Calculated properties

formula  case  method  remark  band composition (share of the assigned motion) [%]
amorphous SiO2 with 4.1 OH/nm²  band of the rock of CH3 bonded to Si (mixed with the antisymmetric Si-C stretch of CH3 bonded to Si; the 3rd highest in wavenumber of 3 such; one mode per cell) at the reacting site after the step O-H* + SiMe3Cl → O-SiMe2Cl* + CH4, 1.5 nm² surface cell  r2SCAN+rVV10  one small patch, and a learned potential made the glass; the product may have lower forms  73